compound, symmetry, case, functional, result
I6Na2Nb, P321, -, r2SCAN+rVV10, G-modulus 6 GPa; modulus of elasticity in tension 16 GPa
IrSnZr (30-32), P-62m, -, PBEsol, surface energy 1.6 J/m²
AgAlMg2Te4, I-42m, -, r2SCAN, lowest antisite pair formation energy 0.32 eV
AgCdInS3, Cm, -, "an optimally tuned hybrid (PBE-based, with a spin-orbit correction)", theoretical energy difference ΔEg between the smallest direct and fundamental band gaps using the optimally tuned (OT) hybrid 0.00 eV
MoRu3, P63/mmc, dilute Ge solute, r2SCAN, enthalpy of solution of Ge -0.61 eV; E_sol(Ge) at the solubility limit -0.09 eV; ΔV_rel(Ge) 0.8 Å³
L21 AlPd2Zr, -, -, r2SCAN, volumetric mass density 8.30 g/cm³; E_hull (compound itself excluded from the hull) 27 meV atom⁻¹; atomisation energy per atom 5.20 eV atom⁻¹; density of states at the Fermi energy 0.64 per eV per atom
2H-Te2W, P63/mmc, -, r2SCAN+D4, layer exfoliation energy 20.4 meV/Å^2; monolayer ionization potential 4.838 eV; total magnetic moment per area of an isolated single layer 0 μB per nm²; theoretical minimum vertical gap of the isolated monolayer minus its band gap 0.00 eV; theoretical ΔEg (free-standing 1L − bulk) 0.16 eV
L21 Ag2InLa (3 1 1), -, -, r2SCAN, electron work function 3.4 eV